Simulation summary

At the r2SCAN level, chalcopyrite CuAlSe2 [I-42d, tetragonal] shows a mass per unit volume of 4.77 g cm⁻³, a decomposition energy ΔE_d (compound minus competing phases) of -37 meV per atom and a cohesive energy of 3.89 eV per atom. Experimentally, it has a density of 4.7 g/cm³ (chalcopyrite).
At the r2SCAN level, Ag2SiS3 [Cmc21] shows a mass per unit volume of 4.42 g cm⁻³ and a cohesive energy of 3.67 eV per atom. In experiments on Ag2SiS3 (monoclinic, P21/c), the density is 4.3988 g/cm³ (calculated from X-ray cell).
According to DD-RSH-CAM with spin-orbit coupling, S4 Sn1 Zn2 [I-42m, tetragonal] has a computed DD-RSH-CAM E_g(min. direct) − E_g(fundamental) of 0.00 eV.
At the HSE06 level, Cu1 I1 In2 Te3 [Cm, monoclinic] shows a computed band-gap energy of 1.33 eV.